DFT results

Within GGA-PBEsol, K incorporated on the Ba sublattice in ordered Ba0.5Sr0.5Ge in #26 (on 1 of 8 sublattice sites) is found to have an average DOS within approximately ±0.4 eV of the Fermi level of 0.423 states/eV per atom.
A neutral C interstitial in RhPdIn2 in P4/mmm (32-atom cell) was studied in r2SCAN+SOC, where its average DOS within approximately ±0.4 eV of the Fermi level equals 0.380 states/eV per atom.
Rh2CuAl3 in P2/m was studied in AM05 (remark: doubtful: the cells may differ in a second way, such as a distortion that only some of them made, so their differences needn't come from the stated change), where its average DOS within approximately ±0.4 eV of the Fermi level equals 0.390 states/eV per atom.
A neutral Sr vacancy in SrAgIn2 in Cmcm (32-atom cell) was studied in optPBE-vdW, where its average DOS within approximately ±0.4 eV of the Fermi level equals 0.436 states/eV per atom.
Within r²SCAN, a neutral O vacancy (site 1 of 2) in FeZnSn2O6 in #146 (cell size N_atoms = 40) (remark: doubtful: the cells may differ in a second way, such as a distortion that only some of them made, so their differences needn't come from the stated change) is found to have an average DOS within approximately ±0.4 eV of the Fermi level of 0.125 states/eV per atom and a spin polarization ratio near the Fermi energy of -84.17 %.
Within r2SCAN+SOC, Si incorporated on the Al sublattice in MgSc2Ru4Al in #123 (on 1 of 4 sublattice sites) is found to have an average DOS within approximately ±0.4 eV of the Fermi level of 0.923 states/eV per atom.
Sc incorporated on the Zr sublattice in ZrRhGa in #189 (x_Sc = 5.56%) was studied in GGA-PBEsol (remark: doubtful: the cells may differ in a second way, such as a distortion that only some of them made, so their differences needn't come from the stated change), where its average DOS within approximately ±0.4 eV of the Fermi level equals 0.549 states/eV per atom.
Within optB88-vdW, Cd incorporated on the Al sublattice in CsCl-type PdAl (on 1 of 16 sublattice sites) is found to have an average DOS within approximately ±0.4 eV of the Fermi level of 0.325 states/eV per atom.
Within GGA-PBEsol, Fe5Ni6Ge in #71 is found to have an average DOS within approximately ±0.4 eV of the Fermi level of 0.802 states/eV per atom, a spin polarization ratio near the Fermi energy of -33.90 %, a Hill-averaged shear modulus GH of 93.77 GPa, a Young's modulus (Voigt–Reuss–Hill average) of 244.7 GPa, a highest spin magnetic moment among all atomic sites of 2.648 Bohr magnetons and a ν_VRH of 0.305.
A neutral Sr vacancy in Ba3Sr3AgZn2 in P31m (27-atom cell) was studied in GGA-PBEsol, where its average DOS within approximately ±0.4 eV of the Fermi level equals 1.205 states/eV per atom.
A neutral W-on-Al antisite in W5AlN6 in #156 (cell size N_atoms = 48) was studied in GGA-PBEsol, where its average DOS within approximately ±0.4 eV of the Fermi level equals 0.516 states/eV per atom.
Se incorporated on the O sublattice (site 2 of 2) in six-layer hexagonal BaRuO3 (on 1 of 18 sublattice sites) was studied in r2SCAN+D3(BJ)-ATM, where its average DOS within approximately ±0.4 eV of the Fermi level equals 0.683 states/eV per atom.
Within HSE, Ta2Ni4AlGe5 in #139 is found to have an average DOS within approximately ±0.4 eV of the Fermi level of 0.354 states/eV per atom.
Within r2SCAN+SOC, a neutral Zn vacancy in SrMg8Zn4 in C2/m (26-atom cell) is found to have an average DOS within approximately ±0.4 eV of the Fermi level of 0.382 states/eV per atom.
Within BEEF-vdW, Zr2TaNbTe8 in #164 is found to have an average DOS within approximately ±0.4 eV of the Fermi level of 0.516 states/eV per atom.
TiTaW2 in #99 was studied in SOGGA, where its average DOS within approximately ±0.4 eV of the Fermi level equals 1.114 states/eV per atom.
Within r²SCAN, a substitutional vanadium atom in hcp Ru in #194 (x_V = 4.17%) is found to have an average DOS within approximately ±0.4 eV of the Fermi level of 0.801 states/eV per atom.
Within r²SCAN, Mg incorporated on the Hf sublattice in rocksalt HfN in #225 (on 1 of 27 sublattice sites) is found to have an average DOS within approximately ±0.4 eV of the Fermi level of 0.257 states/eV per atom.
Ru incorporated on the Si sublattice (site 1 of 3) in beta′-Mg9Si5 (on 1 of 10 sublattice sites) was studied in GGA-PBEsol, where its average DOS within approximately ±0.4 eV of the Fermi level equals 0.320 states/eV per atom.
Within HSE, V2CuPtPd12 in #139 is found to have an average DOS within approximately ±0.4 eV of the Fermi level of 0.546 states/eV per atom.
Within r2SCAN+SOC, Pb substituting for Si in CaCu6Si2 in P4/mmm (1 in 8) is found to have an average DOS within approximately ±0.4 eV of the Fermi level of 0.283 states/eV per atom.
Within AM05, K substituting for Rb in RbBi2 in Fd-3m (25% K) (remark: doubtful: the k-mesh, or the interpolation on it, may be too coarse) is found to have an average DOS within approximately ±0.4 eV of the Fermi level of 0.547 states/eV per atom.
A neutral Cu vacancy (11-fold site) in TiCu2Al3 in Pm (24-atom cell) was studied in r²SCAN, where its average DOS within approximately ±0.4 eV of the Fermi level equals 0.421 states/eV per atom.
Within r2SCAN+SOC, a neutral Ge-on-Pd antisite in NbPdGe in #189 (cell size N_atoms = 27) is found to have an average DOS within approximately ±0.4 eV of the Fermi level of 0.605 states/eV per atom.